r2SCAN+rVV10 gives EuRb2Br5 (No. 62) a volume of 33 Å³ per atom. r²SCAN predicts that Nb3Ru (Cmcm) has a unscreened plasma energy of free electrons of 5.46 eV, a least unscreened plasma energy over polarisations of 5.30 eV, a lowest plasmon of 10.96 eV, a plasmonic quality −ε1/ε2 at 633 nm of 0.28, a sunlight absorbed by an opaque piece of 31 % and a daylight through a 10 nm film of 12 %.